First-principles data

LDA run on TiVCN(11-20) surface (space group No. 160), 4.4-Å-thick slab finished: average nearest-neighbor distance = 1.972 angstrom, film thickness t from the outermost nuclear positions = 3.028 angstrom, minimum nearest-neighbour distance = 1.913 angstrom
LDA run on Cd2ZnSTe2 (space group Imm2), (010) surface, 6.5 Å film finished: E_vac − E_VBM = 5.19 eV
WC run on corundum-type In2O3(0001) surface (space group No. 167), 9.7-Å-thick slab (remark: doubtful: it includes the strain energy of another functional's geometry) finished: E_surf = 1.21 J/m2
AM05 run on HfN(10-10) surface (space group No. 194), 10.9-Å-thick slab finished: work function φ = 3.07 eV; vs measured: HfN (Fm-3m): work function = 3.7 eV